Simulation summary

PBEsol ΔSCF on r²SCAN+rVV10 geometries run on bare cubic TaN(100), distorted, surface Ta atom (bonded to 5 N, and to Cl of the adsorbate; level with the adsorbate-free surface's top heavy atom) beside reacted Cl2 (split into 2 × Cl (on Ta)), coverage 0.65 per nm² (remark: its lab check passed, but had no case like this; the thin slab distorts; the surface is metastable, as it has a lower form; the slab is probably too thin, so it may be 0.4 eV off; other products may be lower) finished: tantalum 4f7/2 core-electron binding energy shift (ΔCEBE) from the same level in the substrate = 0.13 eV